Calculated properties

At the r2SCAN+rVV10 level, Li2Sr2SbP (P-6m2) shows a lowest zone-center optical phonon frequency of 92 cm^-1, a highest Γ-point phonon frequency including LO–TO splitting of 441 cm^-1 and an average frequency of the IR-active modes of 110 cm^-1.
At the hybrid DFT (HSE06) level, TlPb(CO3)F (P-6m2) shows a calculated lowest direct bandgap of 3.95 eV.
According to a learned potential, on a structure that the potential relaxed and DFT didn't, Os2Ir3PtBe3 (I4mm) has a volume after relaxation with a machine-learning interatomic potential instead of DFT of 11.83 A^3/atom, an energy of formation ΔEf from a machine-learned interatomic potential at the geometry optimized with that potential rather than DFT of -0.397 eV atom⁻¹ and a MLIP energy above competing phases (MLIP-relaxed structure, no DFT relaxation) of 48 meV per atom.
At the HSE06, of the electrons alone, at long wavelengths level, Bi(CO3)F (Amm2) shows a birefringence of 0.322 and a refractive index of 1.784.
According to Boltzmann equation in PET-MAD (on a structure that the potential relaxed and DFT didn't), LaOSe (Cmce) (temperature: 300) has a MLIP-BTE mean free path Λ50 at 50% thermal conductivity accumulation at 300 K of 15.5 nm.
At the DFT (r2SCAN) level, K7SrCuSb (P3m1) shows a V/N of 59.3 A^3/atom.
According to DFT (r2SCAN), Cs2TeSe2 (Immm) has an optical permittivity ε_opt of 6.64, a lowest zone-center optical phonon frequency of -43 cm^-1 and a highest Γ-point phonon frequency including LO–TO splitting of 179 cm^-1.
According to DFT (r2SCAN), SrPr2Sc2O7 (I4/mmm) has an E_form of -3.58 eV atom⁻¹.
According to vdW-DF3-opt2, BiTeF (P3m1) has a theoretical density of 7.92 g/cm^3 and an E_hull (compound itself excluded from the hull) of 83 meV per atom.
According to r2SCAN, for the best-conducting or the mean polarisation, Ca2Pt2Si (Fdd2) has an Epl of the lowest plasmon mode (best-conducting or average polarization) of 12.95 eV.
At the hybrid DFT (HSE06) level, Sr4SnS5 (I4) shows a V/N of 27.1 A^3/atom.
At the G0W0 with spin-orbit coupling level, LiAsTe2 (Fd-3m) shows a calculated band gap of 1.17 eV.